LaMo₃O₆ in P1̄, #2 / HSE / calculated E_g (direct): 1.71 eV / crystal density: 6.80 g/cm3 / signed distance to the hull of all other phases (positive above): 27 meV/atom